Computed values

formula & space group & system & theory & surface energy σ [J/m2] \\
\hline
Ag2SiP2 & I-42d & (321) surface & r2SCAN & 0.87 \\
(110) monoclinic AgBO$_2$ surface & Cc, no. 9 & - & r2SCAN & 0.39 \\
Cu4Se5S & Pmmn & (021) surface & r2SCAN & 0.31 \\
(001) monoclinic Zn$_3$O$_9$S$_2$ surface & P2$_1$/m, no. 11 & - & r2SCAN & 0.58 \\
Cu2GaAlO4 & P2/m & (100) surface & r2SCAN & 0.96 \\
Ag7Te2Se2 & Cm & (11-1) surface & r2SCAN & 0.26 \\
Zr6Ti4Al3Sb3 & P-62m & (10-11) surface & r2SCAN & 1.83 \\
AgGa5O8 & F-43m & (100) surface & r2SCAN+rVV10 & 0.87 \\
(01$\bar{1}$2) rhombohedral Fe$_7$Mn$_6$ surface & R$\bar{3}$m, no. 166 & - & r2SCAN & 2.05 \\
(0001) rhombohedral Sn$_3$Ca$_2$O$_8$ surface & R$\bar{3}$m, no. 166 & - & r2SCAN & 0.87 \\
Pd15ReSe32 & P-1 & (001) surface & r2SCAN & 0.39 \\
Tl3AsO4 & P63 & (25-70) surface & r2SCAN & 0.17 \\
P4O8 & C2/c & (021) surface & r2SCAN+rVV10 & 0.20 \\
(10$\bar{1}$1) hexagonal Ga$_3$Ti$_2$Zr$_3$ surface & P6$_3$/mcm, no. 193 & - & r2SCAN & 1.96 \\
(100) orthorhombic Cd$_5$Te$_4$S surface & Imm2, no. 44 & - & r2SCAN+rVV10 & 0.38 \\
(11$\bar{2}$0) rhombohedral InZnAsSe surface & R3m, no. 160 & - & r2SCAN & 0.45 \\